Within PBEsol+DMFT, Hf2 N4 V1 Zr1 (space group P3m1) (in the Hf₂ZrTaN₄ lattice) is found to have a theoretical E_gap of 0.0 eV.
Within r2SCAN50, Ba1 Ga2 Te4 (space group P4/nbm) (in the BaIn₂Te₄ lattice) is found to have a theoretical E_gap of 3.4 eV.
Within GLLB-SC, Mg3 S1 Se2 (space group Immm) (at 10 GPa) is found to have a theoretical E_gap of 4.3 eV.
Within r2SCAN meta-GGA, Mg2 Sc1 Zn6 (space group P6/mmm) (in the Mg₂TiZn₆ lattice) is found to have a theoretical E_gap of 0.0 eV.
Within MS-B86bl, BaSi2 (space group P6/mmm) (-1% biaxial strain in the (11-20) plane) is found to have a theoretical E_gap of 0.0 eV. As measured, unstrained BaSi2 (phase not stated) has a band gap of 1.3 eV (approximate value).
Within DD-RSH-CAM, Ca3 S1 Sr1 Te3 (space group Amm2) is found to have a theoretical E_gap of 2.7 eV.
Mg1 Sn2 (space group P6̄2m) (in the MgIn₂ lattice) was studied in HSE06 hybrid DFT, where its theoretical E_gap equals 0.0 eV.
F4 La2 Sr1 Te2 (space group I4/mmm) was studied in DD-RSH-CAM, where its theoretical E_gap equals 1.8 eV.